DFT results

* GeN₂OSi in Cm, No. 8: GW (G0W0@PBE) computed Eg 5.72 eV
* TiS2 in I-42d, (110) surface, 9.6 Å film: hybrid DFT (HSE06) (remark: doubtful: the cells may differ in a second way, such as a distortion that only some of them made, so their differences needn't come from the stated change) computed Eg 2.10 eV; vs observed: bulk TiS2 (P-3m1): band gap = 0.2 eV (approximate, degenerate semiconductor)